{"formula": "amorphous HfO2 with 6.7 OH per 100 Å² of surface", "case": "tetrakis(dimethylamido)titanium adsorbed, 1.19 nm² supercell", "xc": "transition-state theory on rev-vdW-DF2//r2SCAN+rVV10", "remark": "not checked against measurements; includes a rearrangement of the surface; one patch of a glass that a learned potential made", "E_a(molecular desorption, 250 °C) in the Arrhenius rate law [eV]": 1.28, "log10 of the rate constant for non-dissociative desorption in s⁻¹ at 150 °C": 7.2, "log10 of the rate constant for non-dissociative desorption in s⁻¹ at 250 °C": 10.1, "log10 of the rate constant for non-dissociative desorption in s⁻¹ at 350 °C": 12.1}
{"formula": "clean W(110)", "case": "bis(ethylbenzene)molybdenum adsorbed on a full inhibitor layer of trimethoxy(propyl)silane (bound by Si(nPr)(OMe)3 → SiC5H13O2* + CH2O* + ½ H2; 2.0 per nm²), 1.48 nm² supercell", "xc": "transition-state theory on optB88-vdW//r2SCAN+rVV10", "remark": "not checked against measurements; the reference layer relaxed to a lower form; with estimated vibrations", "E_a(molecular desorption, 250 °C) in the Arrhenius rate law [eV]": 0.97, "log10 of the rate constant for non-dissociative desorption in s⁻¹ at 150 °C": 6.9, "log10 of the rate constant for non-dissociative desorption in s⁻¹ at 250 °C": 9.1, "log10 of the rate constant for non-dissociative desorption in s⁻¹ at 350 °C": 10.6}
{"formula": "amorphous Ta2O5 with 4.7 OH per 100 Å² of surface", "case": "acetylacetone (enol) adsorbed, 1.27 nm² supercell", "xc": "transition-state theory on HSE06-D3(BJ)//r2SCAN+rVV10", "remark": "not checked against measurements; one patch of a glass that a learned potential made; the slab has a lower form", "E_a(molecular desorption, 250 °C) in the Arrhenius rate law [eV]": 1.36, "log10 of the rate constant for non-dissociative desorption in s⁻¹ at 150 °C": 2.8, "log10 of the rate constant for non-dissociative desorption in s⁻¹ at 250 °C": 5.9, "log10 of the rate constant for non-dissociative desorption in s⁻¹ at 350 °C": 8.0, "log10 of the rate constant for non-dissociative desorption in s⁻¹ at 450 °C": 9.5}
{"formula": "clean Ru(0001)", "case": "H2O adsorbed on a full inhibitor layer of ethanol (bound by EtOH → C2H5O* + ½ H2; 5.7 per nm²), 1.57 nm² supercell", "xc": "transition-state theory on optB88-vdW//r2SCAN+rVV10", "remark": "r2SCAN+rVV10 missed its lab check on layers' densities and losses; includes a rearrangement of the surface", "E_a(molecular desorption, 250 °C) in the Arrhenius rate law [eV]": 0.41, "log10 of the rate constant for non-dissociative desorption in s⁻¹ at 150 °C": 12.0, "log10 of the rate constant for non-dissociative desorption in s⁻¹ at 250 °C": 12.9}
{"formula": "amorphous Al2O3 with 7.2 OH per nm²", "case": "Mo(CO)6 adsorbed on a full inhibitor layer of isopropanol (bound by iPrOH + OH* → C3H7O* + H2O; 3.6 per nm²), 1.11 nm² cell", "xc": "transition-state theory on r2SCAN+rVV10", "remark": "not checked against measurements; one patch of a glass that a learned potential made; the slab has a lower form; with estimated vibrations", "E_a(molecular desorption, 250 °C) in the Arrhenius rate law [eV]": 0.39, "log10(A_des / s⁻¹) for molecular desorption at 250 °C": 16.4, "log10 of the rate constant for non-dissociative desorption in s⁻¹ at 150 °C": 11.7, "log10 of the rate constant for non-dissociative desorption in s⁻¹ at 250 °C": 12.6}
{"formula": "bare TiN(100) slab", "case": "RuO4 adsorbed on a full inhibitor layer of butylamine (bound by BuNH2 → C4H10N* + ½ H2; 5.6 per nm²), less one molecule per cell,, 1.78 nm² supercell", "xc": "transition-state theory on r2SCAN+rVV10", "remark": "not checked against measurements; the adsorbed precursor has a lower state, perhaps behind a barrier; with estimated vibrations", "E_a(molecular desorption, 250 °C) in the Arrhenius rate law [eV]": 3.55, "log10(A_des / s⁻¹) for molecular desorption at 250 °C": 17.8, "log10 of the rate constant for non-dissociative desorption in s⁻¹ at 150 °C": -24.5, "log10 of the rate constant for non-dissociative desorption in s⁻¹ at 250 °C": -16.4, "log10 of the rate constant for non-dissociative desorption in s⁻¹ at 350 °C": -10.9}
{"formula": "clean Mo(110)", "case": "(dimethylamino)trimethylsilane adsorbed, 1.12 nm² supercell", "xc": "transition-state theory on r2SCAN+rVV10", "E_a(molecular desorption, 250 °C) in the Arrhenius rate law [eV]": 1.30, "log10(A_des / s⁻¹) for molecular desorption at 250 °C": 18.6, "log10 of the rate constant for non-dissociative desorption in s⁻¹ at 150 °C": 3.2, "log10 of the rate constant for non-dissociative desorption in s⁻¹ at 250 °C": 6.1, "log10 of the rate constant for non-dissociative desorption in s⁻¹ at 350 °C": 8.1, "log10 of the rate constant for non-dissociative desorption in s⁻¹ at 450 °C": 9.5}
{"formula": "amorphous SiO2 with 4.1 OH per 100 Å² of surface", "case": "butylphosphonic acid adsorbed, 1.45 nm² supercell", "xc": "transition-state theory on rev-vdW-DF2//r2SCAN+rVV10", "remark": "not checked against measurements; one patch of a glass that a learned potential made; the slab has a lower form", "E_a(molecular desorption, 250 °C) in the Arrhenius rate law [eV]": 1.44, "log10 of the rate constant for non-dissociative desorption in s⁻¹ at 150 °C": 3.5, "log10 of the rate constant for non-dissociative desorption in s⁻¹ at 250 °C": 6.8, "log10 of the rate constant for non-dissociative desorption in s⁻¹ at 350 °C": 9.0, "log10 of the rate constant for non-dissociative desorption in s⁻¹ at 450 °C": 10.6}
{"formula": "amorphous Si3N4 with surface densities of 4.3 NH2 and 4.3 NH per nm²", "case": "(cyclopentadienyl)tris(dimethylamido)hafnium adsorbed on a full inhibitor layer of butyltrihydroxysilane (bound by Si(nBu)(OH)3 + NH2* → SiC4H11O3* + NH3; 3.4 per nm²), less one molecule per cell,, 1.16 nm² supercell", "xc": "transition-state theory on optB88-vdW//r2SCAN+rVV10", "remark": "not checked against measurements; one patch of a glass that a learned potential made; the reference layer relaxed to a lower form; the slab has a lower form; with estimated vibrations", "E_a(molecular desorption, 250 °C) in the Arrhenius rate law [eV]": 1.44, "log10 of the rate constant for non-dissociative desorption in s⁻¹ at 150 °C": 1.9, "log10 of the rate constant for non-dissociative desorption in s⁻¹ at 250 °C": 5.2, "log10 of the rate constant for non-dissociative desorption in s⁻¹ at 350 °C": 7.5}
{"formula": "clean Cu(111)", "case": "trichloro(cyclopentadienyl)hafnium adsorbed, 0.88 nm² supercell", "xc": "transition-state theory on optB88-vdW//r2SCAN+rVV10", "remark": "not checked against measurements", "E_a(molecular desorption, 250 °C) in the Arrhenius rate law [eV]": 0.63, "log10 of the rate constant for non-dissociative desorption in s⁻¹ at 150 °C": 10.2, "log10 of the rate constant for non-dissociative desorption in s⁻¹ at 250 °C": 11.7, "log10 of the rate constant for non-dissociative desorption in s⁻¹ at 350 °C": 12.6}
{"formula": "hydroxylated monoclinic ZrO2(-111), with 4.5 bridging OH per nm²", "case": "MoO2Cl2 adsorbed on a full inhibitor layer of acetic acid (bound by AcOH + OH* → C2H3O2* + H2O; 4.5 per nm²), less one molecule per cell,, 1.33 nm² cell", "xc": "transition-state theory on rev-vdW-DF2//r2SCAN+rVV10", "remark": "not checked against measurements; with estimated vibrations", "E_a(molecular desorption, 400 °C) in the Arrhenius rate law [eV]": 1.62, "log10 of the rate constant for non-dissociative desorption in s⁻¹ at 250 °C": 2.9, "log10 of the rate constant for non-dissociative desorption in s⁻¹ at 400 °C": 6.4, "log10 of the rate constant for non-dissociative desorption in s⁻¹ at 550 °C": 8.6}
{"formula": "amorphous TiO2 with 4.1 OH per 100 Å² of surface", "case": "TiCl4 adsorbed on a full inhibitor layer of aniline (bound by aniline + OH* → C6H6N* + H2O; 2.7 per nm²), 1.46 nm² supercell", "xc": "transition-state theory on r2SCAN+rVV10", "remark": "not checked against measurements; one patch of a glass that a learned potential made; with estimated vibrations", "E_a(molecular desorption, 250 °C) in the Arrhenius rate law [eV]": 1.83, "log10(A_des / s⁻¹) for molecular desorption at 250 °C": 16.3, "log10 of the rate constant for non-dissociative desorption in s⁻¹ at 150 °C": -5.4, "log10 of the rate constant for non-dissociative desorption in s⁻¹ at 250 °C": -1.3, "log10 of the rate constant for non-dissociative desorption in s⁻¹ at 350 °C": 1.6}
{"formula": "wurtzite CoO(0001) with 5.7 bridging OH per nm² (a model of cobalt's native oxide)", "case": "HfCl4 adsorbed on a full inhibitor layer of aniline (bound by aniline + OH* → C6H6N* + H2O; 3.6 per nm²), less one molecule per cell,, 1.40 nm² cell", "xc": "transition-state theory on rev-vdW-DF2//r2SCAN+rVV10", "remark": "not checked against measurements; this method nearly closes the oxide's gap; with estimated vibrations", "E_a(molecular desorption, 250 °C) in the Arrhenius rate law [eV]": 2.31, "log10 of the rate constant for non-dissociative desorption in s⁻¹ at 150 °C": -9.7, "log10 of the rate constant for non-dissociative desorption in s⁻¹ at 250 °C": -4.4, "log10 of the rate constant for non-dissociative desorption in s⁻¹ at 350 °C": -0.8}
{"formula": "bare NiSi(010), in the setting Pnma, whose b is the shortest axis", "case": "tricarbonyl(trimethylenemethane)ruthenium adsorbed on a full inhibitor layer of aniline (bound by aniline → C6H6N* + H*; 2.7 per nm²), 1.13 nm² cell", "xc": "transition-state theory on optB88-vdW//r2SCAN+rVV10", "remark": "not checked against measurements; the slab has a lower form; with estimated vibrations", "E_a(molecular desorption, 250 °C) in the Arrhenius rate law [eV]": 0.86, "log10 of the rate constant for non-dissociative desorption in s⁻¹ at 150 °C": 7.3, "log10 of the rate constant for non-dissociative desorption in s⁻¹ at 250 °C": 9.3, "log10 of the rate constant for non-dissociative desorption in s⁻¹ at 350 °C": 10.6}
{"formula": "Si(100)-(2×1), with one H on each dimer atom", "case": "HfCl4 adsorbed, 1.18 nm² cell", "xc": "transition-state theory on HSE06-D3(BJ)//r2SCAN+rVV10", "remark": "not checked against measurements", "E_a(molecular desorption, 250 °C) in the Arrhenius rate law [eV]": 0.59, "log10 of the rate constant for non-dissociative desorption in s⁻¹ at 150 °C": 9.2, "log10 of the rate constant for non-dissociative desorption in s⁻¹ at 250 °C": 10.6, "log10 of the rate constant for non-dissociative desorption in s⁻¹ at 350 °C": 11.5, "log10 of the rate constant for non-dissociative desorption in s⁻¹ at 450 °C": 12.1}